r2SCAN+rVV10 run on CrKP2Se5S2 [No. 5] finished: hole effective mass along [101] = 2.5 mₑ, effective mass of holes in a direction inclined at 16° to [10−1] = 12 mₑ, hole effective mass along b = 14 mₑ
r2SCAN+rVV10 run on Bi2HgK2Cs2 [No. 166] finished: basal-plane hole effective mass = 1.7 mₑ, hole effective mass along c = 1.0 mₑ
r2SCAN+rVV10 run on CmI2Br [No. 12] finished: hole effective mass along [101] = 0.63 mₑ, effective mass of holes in a direction inclined at 3° to [10−1] = 2.8 mₑ, hole effective mass along b = 2.8 mₑ
DFT-r2SCAN run on Hg2Na2PoO6 [No. 12] finished: effective mass of holes in a direction inclined at 16° to [101] = 2.1 mₑ, effective mass of holes in a direction inclined at 15° to [10−1] = 6.5 mₑ, hole effective mass along b = 10 mₑ